Simulation summary

γ′-V<sub>2</sub>O<sub>5</sub> / r²SCAN / average partial charge on vanadium by Bader partitioning: 2.33 e / average partial charge on oxygen by Bader partitioning: -0.93 e
ScMnGa<sub>5</sub> intermetallic in No. 123 / r²SCAN / average partial charge on scandium by Bader partitioning: 1.44 e / average partial charge on manganese by Bader partitioning: 0.15 e / average partial charge on gallium by Bader partitioning: -0.32 e
Sr2YCu2NbO8 in P4/mmm / r²SCAN / average partial charge on strontium by Bader partitioning: 1.64 e / average partial charge on yttrium by Bader partitioning: 2.23 e / average partial charge on copper by Bader partitioning: 1.09 e / average partial charge on niobium by Bader partitioning: 2.88 e / average partial charge on oxygen by Bader partitioning: -1.32 e
CH<sub>6</sub>CaCl<sub>3</sub>N<sub>3</sub> in No. 62 / r2SCAN+rVV10 / average partial charge on calcium by Bader partitioning: 1.58 e / average partial charge on carbon by Bader partitioning: 1.87 e / average partial charge on nitrogen by Bader partitioning: -1.31 e / average partial charge on hydrogen by Bader partitioning: 0.48 e / average partial charge on chlorine by Bader partitioning: -0.80 e
C<sub>3</sub>H<sub>2</sub>N<sub>2</sub>O<sub>3</sub> in No. 14 / r2SCAN+rVV10 / average partial charge on carbon by Bader partitioning: 1.73 e / average partial charge on hydrogen by Bader partitioning: 0.55 e / average partial charge on oxygen by Bader partitioning: -1.21 e / average partial charge on nitrogen by Bader partitioning: -1.33 e
sodium niobium oxide (NaNb<sub>13</sub>O<sub>33</sub>) in No. 12 / r²SCAN / average partial charge on sodium by Bader partitioning: 0.92 e / average partial charge on niobium by Bader partitioning: 2.88 e / average partial charge on oxygen by Bader partitioning: -1.16 e
Y<sub>2</sub>Ir<sub>3</sub>CuAl<sub>4</sub> intermetallic in No. 115 / r²SCAN / average partial charge on yttrium by Bader partitioning: 1.81 e / average partial charge on iridium by Bader partitioning: -3.35 e / average partial charge on copper by Bader partitioning: -0.84 e / average partial charge on aluminum by Bader partitioning: 1.82 e
calcium nickel aluminum arsenide (Ca<sub>2</sub>Ni<sub>3</sub>AlAs<sub>4</sub>) in No. 115 / r²SCAN / average partial charge on calcium by Bader partitioning: 1.41 e / average partial charge on nickel by Bader partitioning: -0.20 e / average partial charge on aluminum by Bader partitioning: 1.92 e / average partial charge on arsenic by Bader partitioning: -1.03 e
TaWZn<sub>4</sub> intermetallic in No. 216 / r²SCAN / average partial charge on tantalum by Bader partitioning: 0.94 e / average partial charge on tungsten by Bader partitioning: -0.14 e / average partial charge on zinc by Bader partitioning: -0.20 e
Ho<sub>2</sub>Zn<sub>17</sub> intermetallic in No. 166 / r²SCAN / average partial charge on holmium by Bader partitioning: 1.53 e / average partial charge on zinc by Bader partitioning: -0.18 e
IrSi<sub>3</sub>P<sub>3</sub> in No. 4 / r²SCAN / average partial charge on iridium by Bader partitioning: -0.97 e / average partial charge on silicon by Bader partitioning: 1.68 e / average partial charge on phosphorus by Bader partitioning: -1.36 e
Sr2YAsO6 in R-3 / r²SCAN / average partial charge on strontium by Bader partitioning: 1.62 e / average partial charge on yttrium by Bader partitioning: 2.19 e / average partial charge on arsenic by Bader partitioning: 2.89 e / average partial charge on oxygen by Bader partitioning: -1.39 e